compound; system; functional; r(Ti–F) [angstrom]; d_min(Ti–OH) [angstrom]; d_max(Ti–OH) [angstrom]; min. Ti–water bond length [angstrom]; d_max(Ti–OH2) [angstrom]
[TiF(OH)2(H2O)3](aq); octahedral, spin multiplicity 2; B3LYP-D4/C-PCM with no outer waters; 1.909; 1.929; 1.950; 2.168; 2.355